Within r2SCAN with HSE06 band edges, the interface between NbGe2 and InGaAs2(001) (remark: this method failed a lab check: a barrier's change between two contacts on one III–V crystal; this method failed a lab check: a barrier's change between two nitrides or other such compounds on Si or Ge) is found to have an electron barrier of -0.19 eV and a hole barrier of 0.71 eV.
MoSe2 monolayer contacted by Ta(100) was studied in r2SCAN+rVV10 with HSE06 band edges (remark: the sheet didn't stay whole; this method failed a lab check: a barrier's change between two contacts, against spectra), where its electron barrier equals 0.877 eV and its hole barrier equals 0.928 eV.